formula	system	method	remark	E_seg^FS (substitutional site in bulk Cu → as-cleaved surface site, negative = bound) [eV]
magnesium at the Σ13 (320)[001] symmetric tilt boundary of face-centered cubic Cu	one segregated atom for every 0.69 nm² of boundary	r²SCAN	not checked against measurements	-0.91